Formula  Space group  Method  Result
CuAlI2Cl2  C2  r2SCAN+rVV10 shifted to the HSE06 gap  refractive index at 589 nm in a direction 5° from the a axis 1.92; nb(589 nm) 1.92; principal refractive index at 589 nm (axis nearly normal to the ab plane) 1.97
MoNiIr2  I4/mmm  r2SCAN meta-GGA  per-atom electron population of the occupied Mo(4d) states 5.2; centre of gravity of the occupied Mo 4d states with respect to the Fermi energy -3.50 eV; per-atom electron population of the occupied Ni(3d) states 8.8; centre of gravity of the occupied Ni 3d states with respect to the Fermi energy -1.95 eV; per-atom electron population of the occupied Ir(5d) states 7.9; centre of gravity of the occupied Ir 5d states with respect to the Fermi energy -3.60 eV